gaseous Ru(CO)4(PH3), name: tetracarbonyl(phosphine)ruthenium by ωB97M-V//ωB97X-D3(BJ) (remark: not checked against measurements) → vertical ionization energy 7.85 eV, first adiabatic ionization energy 6.90 eV
gaseous SbBr, name: antimony monobromide by PBE0-D3(BJ)//ωB97X-D3(BJ) (remark: not checked against measurements) → vertical ionization energy 8.31 eV, first adiabatic ionization energy 8.25 eV, E(neutral) − E(anion) with both at the neutral equilibrium geometry 1.42 eV, adiabatic electron affinity (AEA) 1.55 eV, anion vertical electron detachment energy (VEDE) 1.61 eV
gaseous IrCp(C2Me2), name: (2-butyne)(cyclopentadienyl)iridium by ωB97M-V//ωB97X-D3(BJ) (remark: not checked against measurements) → vertical ionization energy 7.54 eV, first adiabatic ionization energy 7.18 eV, adiabatic electron affinity (AEA) 0.01 eV, anion vertical electron detachment energy (VEDE) 0.23 eV
gaseous BMeEt, name: ethyl(methyl)boron by r2SCAN-D4//ωB97X-D3(BJ) (remark: not checked against measurements) → vertical ionization energy 7.29 eV, adiabatic electron affinity (AEA) -0.04 eV, anion vertical electron detachment energy (VEDE) 0.17 eV
gaseous InF3(PMe3), name: trifluoro(trimethylphosphine)indium by r2SCAN-D4//ωB97X-D3(BJ) (remark: not checked against measurements) → vertical ionization energy 9.96 eV, adiabatic IP (cation fragments into a weakly bound complex) 8.75 eV, adiabatic electron affinity (AEA) 1.11 eV, anion vertical electron detachment energy (VEDE) 2.47 eV
gaseous FeCl2, name: iron dichloride by B2GP-PLYP-D3(BJ)//ωB97X-D3(BJ) (remark: not checked against measurements) → vertical ionization energy 10.43 eV, first adiabatic ionization energy 10.28 eV
gaseous B(O)Me, name: methyloxoboron by ωB97M-V//ωB97X-D3(BJ) (remark: not checked against measurements) → vertical ionization energy 12.50 eV, first adiabatic ionization energy 11.99 eV
gaseous InCl3(NMe3), name: trichloro(trimethylamine)indium by r2SCAN-D4//ωB97X-D3(BJ) (remark: not checked against measurements) → vertical ionization energy 9.98 eV, adiabatic IP (cation fragments into a weakly bound complex) 8.67 eV, adiabatic electron affinity (AEA) 1.43 eV, anion vertical electron detachment energy (VEDE) 2.50 eV
gaseous GeCl, name: chlorogermylidyne radical by ωB97M-V//ωB97X-D3(BJ) (remark: not checked against measurements) → vertical ionization energy 7.43 eV, first adiabatic ionization energy 7.31 eV, E(neutral) − E(anion) with both at the neutral equilibrium geometry 1.05 eV, adiabatic electron affinity (AEA) 1.22 eV, anion vertical electron detachment energy (VEDE) 1.36 eV
gaseous SiI(NMe2)2, name: bis(dimethylamido)iodosilicon by B2GP-PLYP-D3(BJ)//ωB97X-D3(BJ) (remark: not checked against measurements) → vertical ionization energy 6.87 eV, first adiabatic ionization energy 5.68 eV, E(neutral) − E(anion) with both at the neutral equilibrium geometry 0.87 eV, adiabatic electron affinity (AEA) 1.90 eV, anion vertical electron detachment energy (VEDE) 2.74 eV
gaseous Se(OH)(OiPr), name: hydroxo(isopropoxo)selenium by ωB97M-V//ωB97X-D3(BJ) (remark: not checked against measurements) → vertical ionization energy 8.70 eV, adiabatic electron affinity (AEA) 0.73 eV
gaseous W(CO)2(PH3), name: dicarbonyl(phosphine)tungsten by r2SCAN-D4//ωB97X-D3(BJ) (remark: not checked against measurements) → vertical ionization energy 7.29 eV, E(neutral) − E(anion) with both at the neutral equilibrium geometry 1.47 eV, adiabatic electron affinity (AEA) 1.56 eV, anion vertical electron detachment energy (VEDE) 1.59 eV
gaseous RhCl(CO)3, name: tricarbonylchlororhodium by B2GP-PLYP-D3(BJ)//ωB97X-D3(BJ) (remark: not checked against measurements) → vertical ionization energy 9.46 eV, first adiabatic ionization energy 9.33 eV, E(neutral) − E(anion) with both at the neutral equilibrium geometry 1.05 eV, adiabatic electron affinity (AEA) 1.72 eV, anion vertical electron detachment energy (VEDE) 2.63 eV
gaseous PdCl, name: palladium monochloride by CCSD(T)//ωB97X-D3(BJ) (remark: not checked against measurements) → vertical ionization energy 9.82 eV, first adiabatic ionization energy 9.77 eV, E(neutral) − E(anion) with both at the neutral equilibrium geometry 2.08 eV, adiabatic electron affinity (AEA) 2.07 eV, anion vertical electron detachment energy (VEDE) 2.12 eV
gaseous ScH2(OH), name: dihydrido(hydroxo)scandium by PBE0-D3(BJ)//ωB97X-D3(BJ) (remark: not checked against measurements) → vertical ionization energy 9.36 eV, adiabatic ionisation energy to the rearranged cation 7.05 eV, E(neutral) − E(anion) with both at the neutral equilibrium geometry 0.44 eV, adiabatic electron affinity (AEA) 0.68 eV, anion vertical electron detachment energy (VEDE) 0.91 eV
gaseous WOCl4(AsH3), name: (arsine)tetrachlorooxotungsten by r2SCAN-D4//ωB97X-D3(BJ) (remark: not checked against measurements) → vertical ionization energy 9.93 eV, E(neutral) − E(anion) with both at the neutral equilibrium geometry 2.94 eV, adiabatic electron affinity (AEA) 3.21 eV, anion vertical electron detachment energy (VEDE) 3.37 eV
gaseous MeC≡CMe, name: 2-butyne by ωB97M-V//ωB97X-D3(BJ) → vertical ionization energy 9.52 eV, first adiabatic ionization energy 9.22 eV
gaseous Mg(NHMe)2, name: bis(methylamido)magnesium by PBE0-D3(BJ)//ωB97X-D3(BJ) (remark: not checked against measurements) → vertical ionization energy 7.44 eV, first adiabatic ionization energy 7.37 eV, adiabatic electron affinity (AEA) 0.41 eV, anion vertical electron detachment energy (VEDE) 0.93 eV
gaseous BMe2(NHMe), name: dimethyl(methylamino)borane by ωB97M-V//ωB97X-D3(BJ) → vertical ionization energy 9.55 eV
gaseous InEt2, name: diethylindium by B2GP-PLYP-D3(BJ)//ωB97X-D3(BJ) (remark: not checked against measurements) → vertical ionization energy 6.55 eV, first adiabatic ionization energy 5.63 eV, E(neutral) − E(anion) with both at the neutral equilibrium geometry 0.83 eV, adiabatic electron affinity (AEA) 1.26 eV, anion vertical electron detachment energy (VEDE) 1.47 eV
gaseous FeH, name: iron monohydride by B2GP-PLYP-D3(BJ)//ωB97X-D3(BJ) (remark: not checked against measurements; spin-contaminated) → vertical ionization energy 7.19 eV, first adiabatic ionization energy 7.20 eV, E(neutral) − E(anion) with both at the neutral equilibrium geometry 0.78 eV, adiabatic electron affinity (AEA) 0.86 eV
gaseous MoCpCl(CO), name: carbonylchloro(cyclopentadienyl)molybdenum by ωB97M-V//ωB97X-D3(BJ) (remark: not checked against measurements) → vertical ionization energy 7.33 eV, E(neutral) − E(anion) with both at the neutral equilibrium geometry 1.23 eV, adiabatic electron affinity (AEA) 1.47 eV, anion vertical electron detachment energy (VEDE) 1.84 eV
gaseous Ta(OH)2, name: dihydroxotantalum by PBE0-D3(BJ)//ωB97X-D3(BJ) (remark: not checked against measurements; a ground state's spin is unsure) → vertical ionization energy 7.09 eV, first adiabatic ionization energy 6.86 eV, E(neutral) − E(anion) with both at the neutral equilibrium geometry 0.33 eV, adiabatic electron affinity (AEA) 0.44 eV
gaseous [LiCl]2, name: lithium chloride dimer by r2SCAN-D4//ωB97X-D3(BJ) (remark: not checked against measurements) → vertical ionization energy 10.05 eV, first adiabatic ionization energy 9.13 eV